DFT results

interstitial O at the (011) twin boundary in C54 TiSi2, 0.88 solute atoms per nm², with a the shortest axis and c the longest by r²SCAN (remark: not checked against measurements) → segregation energy from the same sort of site in bulk TiSi$_{2}$ (negative if bound) at the most stable site -0.79 eV